Simulation summary

crystal  system  experiment  theory  calculated Eg (direct) [eV]
zinc telluride  +1% biaxial strain in (001), no Poisson relaxation  unstrained ZnTe (F-43m): band gap = 2.26 eV (298 K)  WC  1.088